orthorhombic Bi1 Ga1 Sn1 Sr2 (Pmmn, no. 59)
functional: r2SCAN+rVV10
avg. Bader charge (Sr): 1.39 e
avg. Bader charge (Ga): -0.32 e
avg. Bader charge (Sn): -1.04 e
avg. Bader charge (Bi): -1.42 e

monoclinic O8 Pd3 Sr2 (C2/m, no. 12)
functional: r²SCAN
avg. Bader charge (Sr): 1.65 e
avg. Bader charge (Pd): 1.48 e
avg. Bader charge (O): -0.97 e

orthorhombic Mg1 Sc2 (Cmcm, no. 63)
functional: r²SCAN
avg. Bader charge (Sc): 0.34 e
avg. Bader charge (Mg): -0.67 e

V12WGe3 (Pmmm)
functional: r²SCAN
avg. Bader charge (V): 0.48 e
avg. Bader charge (W): -1.66 e
avg. Bader charge (Ge): -1.39 e

monoclinic P3 S2 Sc6 Te1 (C2/m, no. 12)
functional: r²SCAN
avg. Bader charge (Sc): 1.66 e
avg. Bader charge (P): -1.90 e
avg. Bader charge (Te): -1.28 e
avg. Bader charge (S): -1.50 e

monoclinic Bi2 P1 Se1 Y4 (P2/m, no. 10)
functional: r2SCAN+rVV10
avg. Bader charge (Y): 1.74 e
avg. Bader charge (Bi): -1.68 e
avg. Bader charge (P): -2.02 e
avg. Bader charge (Se): -1.56 e

triclinic Rb2Ni(H2P2O7)2·2H2O (P-1, no. 2)
functional: r2SCAN+U
avg. Bader charge (Rb): 0.91 e
avg. Bader charge (Ni): 1.45 e
avg. Bader charge (H): 0.66 e
avg. Bader charge (P): 3.87 e
avg. Bader charge (O): -1.50 e

orthorhombic Ga3 Y2 Zn1 (Fmmm, no. 69)
functional: r²SCAN
avg. Bader charge (Y): 1.60 e
avg. Bader charge (Zn): -0.59 e
avg. Bader charge (Ga): -0.87 e

cubic Ag7 Au1 (Fm-3m, no. 225)
functional: r²SCAN
avg. Bader charge (Ag): 0.05 e
avg. Bader charge (Au): -0.37 e

rhombohedral Ca2 Cu5 Ni12 (R-3m, no. 166)
functional: r²SCAN
avg. Bader charge (Ca): 1.37 e
avg. Bader charge (Ni): -0.20 e
avg. Bader charge (Cu): -0.07 e

Mn2FeMoO6 (P1)
functional: r2SCAN+U
avg. Bader charge (Mn): 1.55 e
avg. Bader charge (Fe): 1.90 e
avg. Bader charge (Mo): 2.63 e
avg. Bader charge (O): -1.27 e

orthorhombic Ga3 Sc1 Zr1 (Cmcm, no. 63)
functional: r²SCAN
avg. Bader charge (Sc): 1.45 e
avg. Bader charge (Zr): 1.12 e
avg. Bader charge (Ga): -0.86 e

tetragonal Cu2 F8 Gd1 Tl1 (I422, no. 97)
functional: r2SCAN+U
avg. Bader charge (Tl): 0.91 e
avg. Bader charge (Gd): 2.38 e
avg. Bader charge (Cu): 1.41 e
avg. Bader charge (F): -0.76 e

monoclinic O7 P2 V1 (C2/c, no. 15)
functional: r2SCAN+U
avg. Bader charge (V): 2.21 e
avg. Bader charge (P): 3.90 e
avg. Bader charge (O): -1.43 e

monoclinic Ce1 Cl6 K2 Na1 (P21/c, no. 14)
functional: r2SCAN+U
avg. Bader charge (K): 0.88 e
avg. Bader charge (Na): 0.89 e
avg. Bader charge (Ce): 2.09 e
avg. Bader charge (Cl): -0.79 e

tetragonal Ag4 Mg3 Zr1 (P4/mmm, no. 123)
functional: r²SCAN
avg. Bader charge (Mg): 1.55 e
avg. Bader charge (Zr): 1.29 e
avg. Bader charge (Ag): -1.48 e

tetragonal Au3 Cu1 Ge4 Y2 (P-4m2, no. 115)
functional: r²SCAN
avg. Bader charge (Y): 1.80 e
avg. Bader charge (Cu): -0.06 e
avg. Bader charge (Au): -1.07 e
avg. Bader charge (Ge): -0.08 e

tetragonal Pt1 Rh2 Ru1 (P4/mmm, no. 123)
functional: r²SCAN
avg. Bader charge (Ru): 0.21 e
avg. Bader charge (Rh): 0.02 e
avg. Bader charge (Pt): -0.24 e

Ca3CuAl3Si2 (P-62m)
functional: r²SCAN
avg. Bader charge (Ca): 1.32 e
avg. Bader charge (Cu): -1.53 e
avg. Bader charge (Al): 0.65 e
avg. Bader charge (Si): -2.18 e

triclinic C10H11N3OS (P-1, no. 2)
functional: r2SCAN+rVV10
avg. Bader charge (C): 0.32 e
avg. Bader charge (H): 0.05 e
avg. Bader charge (O): -0.77 e
avg. Bader charge (N): -1.05 e
avg. Bader charge (S): 0.12 e

triclinic Co1 Mo1 O6 Sr2 (P-1, no. 2)
functional: r2SCAN+U
avg. Bader charge (Sr): 1.64 e
avg. Bader charge (Co): 1.45 e
avg. Bader charge (Mo): 2.88 e
avg. Bader charge (O): -1.27 e

tetragonal Co1 Rh1 W2 (I4/mmm, no. 139)
functional: r²SCAN
avg. Bader charge (W): 0.55 e
avg. Bader charge (Co): -0.23 e
avg. Bader charge (Rh): -0.87 e

monoclinic C3H8N4O2 (P21/c, no. 14)
functional: r2SCAN+rVV10
avg. Bader charge (C): 0.70 e
avg. Bader charge (H): 0.21 e
avg. Bader charge (O): -0.56 e
avg. Bader charge (N): -0.67 e

monoclinic Mo2 Pt5 Rh2 (C2/m, no. 12)
functional: r²SCAN
avg. Bader charge (Mo): 1.13 e
avg. Bader charge (Rh): -0.05 e
avg. Bader charge (Pt): -0.43 e